W6Mo (R-3), +3% biaxial strain in the (0001) plane
functional: GFN1-xTB (tight binding)
strain energy per atom: 42.00 meV/atom
⟨σ∥⟩ (tension positive): 11.88 GPa

Ti3AlN (Pm-3m), +3% uniaxial strain along [110], other dimensions held
functional: PBE
strain energy per atom: 7.253 meV/atom
stress along the uniaxial loading direction (positive for tension): 5.346 GPa